First-principles data

* trigonal Cd3Zn3Se2Te4 (P3m1), Ga replacing Cd (site 1 of 3), 1 of 12 replaced: r2SCAN ΔE_sub 0.99 eV